First-principles data

At the HSE06 ΔSCF on r2SCAN geometries level, the Al_Ge-N_Ge complex in diamond-cubic Ge (space group Fd-3m) (at the measured lattice, charge -2, atom: Ge with 1 N at 1.91 Å and 3 Ge at 2.44 to 2.55 Å, 1.9 Å from the defect) (remark: such values missed their lab check; one k-point can split like atoms by about 0.3 eV) shows a core-level Ge 2p binding-energy shift (relative to the perfect crystal) of 0.08 eV.